Computed values

Within ωB97M-V/C-PCM//B3LYP-D4, the aqueous cleavage of the Hf-O bond of Hf(OH)3-OTi(OH)3 (a cluster model of doped or mixed HfO2) by HCl (via initial addition of the incoming ligand to the metal, 1 M etchant as a preformed complex, 3 added explicit waters) (remark: this method missed its lab check; includes the metal's uptake of water; the metal may hold too few waters; forms with a further bridge, which can be much lower, were left out) is found to have a Gibbs free energy of association of the separated reactants into the reactant complex at 25 °C of -117.0 kJ mol⁻¹, a ΔG of TS1 for Hf-Cl bond formation at 25 °C with respect to the separate reactants of -76.5 kJ mol⁻¹, a Gibbs free energy of the first intermediate (bond intact, new non-water ligand on the metal) relative to the separated reactants at 25 °C of -122.6 kJ mol⁻¹, a TS2 free energy referenced to the free reactants (H-transfer step, T = 25 °C) of -71.8 kJ mol⁻¹, a G(INT2) − G(separated reactants) at 25 °C (bond intact, new non-aqua ligand on the metal) of -86.5 kJ mol⁻¹ and a Gibbs energy ΔG of the Hf–O bond-breaking transition state TS3 at 25 °C referenced to infinitely separated reactants of -27.6 kJ mol⁻¹.
Within PBEsol on HSE06 geometries, Ti on Si's site in diamond cubic Si (Fd-3m) (charge -1, spin 1/2, about D2d symmetry, nucleus: Si with 4 Si at 2.34 to 2.36 Å, 3.87 Å from the atom with the most spin, mean of 4 alike) (remark: sensitive to the k-mesh) is found to have an atomic spin population (Voronoi partitioning) of 0.003 electrons.
Within r²SCAN ΔSCF on r²SCAN+rVV10 geometries, an N atom (bonded to 2 C and Zr; N-C 1.45 Å, N-Zr 2.12 Å) of intact adsorbed Zr(NMe2)4 on clean (110) surface of RuAl (surface coverage 1.00 nm⁻²) (remark: not checked against measurements; the hole is probably overscreened in this small cell; a charge-transfer final state, so the main line may lie higher) is found to have a N 1s BE shift (adsorbate-free surface WF added, ref. N bonded to 2 C and Zr in TDMAZ gas) of -0.39 eV and a final-state (screening) part of the N 1s shift (relative to N bonded to 2 C and Zr in gaseous Zr(NMe2)4, after adding the adsorbate-free surface's work function) of -1.62 eV.
Within DFT (r2SCAN), an H atom (of a hydroxyl; nearest O at 0.974 and 2.00 Å; its O has Zn at 1.96 Å (which has 5 O), Zn at 2.11 Å (5 O), In at 2.26 Å (5 O)) at interstitial H (charge +1; as a hydroxyl; nearest metals Zn at 2.3 Å, Zn at 2.4 Å, In at 2.5 Å, Ga at 2.7 Å and Ga at 3.4 Å) in low-density a-InGaZnO4 model with ρ = 5.53 g·cm⁻³ (remark: such values missed their lab check, which had only other elements; a learned potential made the glass) is found to have a C_Q(²H) of 0.272 MHz and an electric field gradient asymmetry parameter of 0.03.
Within r²SCAN on r²SCAN+rVV10 geometries, the Y-on-Hf substitutional defect at a head-to-tail 90° domain wall parallel to (011) in polar o-phase (Pca21) HfO2 (twinned by (a,c,b) so that b and c swap, net defect charge -1, site (0.5, 0.5, 0) of the nonpolar prototype cell, 74 Å² of domain wall for each defect, wall propagation with oxygens staying within their cation tetrahedra) (remark: not checked against measurements) is found to have a ΔE‡ for motion of the undefected domain wall, same area of wall of 0.064 eV.
anatase TiO2 with 1 Ce for Ti in 8 formula units (stress-free, space group Cm, the ideal anatase cell's axes a ≤ b) was studied in DFT (PBEsol) (remark: not checked against measurements; functionals give different space groups), where its unit-cell dimension a equals 3.766 Å, its lattice parameter b equals 3.846 Å, its unit-cell dimension c equals 10.077 Å, its unit-cell volume per formula unit (V/Z) equals 36.49 Å³ and its maximum absolute deviation of the lattice angles α, β, γ from 90° equals 0.1 °.
Within ωB97M-V//ωB97X-D3(BJ), the gas-phase dissociative electron attachment e⁻ + W(CO)(PH3) → W(PH3)⁻ (rearranged) + CO (remark: not checked against measurements) is found to have a 0 K thermochemical threshold energy of -0.81 eV.
the gas-phase reaction RhCp(C2H4)2 + H2 → RhH(C2H4)2 + CpH was studied in transition-state theory on CCSD(T)//PBE0-D3(BJ) (remark: not checked against measurements; the saddle lies below the separated products; oxidative addition wasn't searched), where its log10 of the rate per molecule in s⁻¹ at a co-reactant partial pressure of 100 Pa and 200 °C equals -15.7, its log10 of the rate per molecule in s⁻¹ at a co-reactant partial pressure of 100 Pa and 300 °C equals -12.3 and its log10 of the rate per molecule in s⁻¹ at a co-reactant partial pressure of 100 Pa and 400 °C equals -9.9.